Computed values

Crystal	Symmetry	Case	Method	Result
LiCuAl2Se4	I-42m	neutral Cu monovacancy (VCu), 32 atoms/cell	WC	computed largest spacing between adjacent energy levels near the Fermi level 1.745 eV; computed occupied-unoccupied gap 0.000 eV
ordered In0.5Al0.5Sb	R3m	(11-20) surface, 11.2 Å thick layer	r²SCAN+rVV10	valence band maximum below the vacuum level 4.95 eV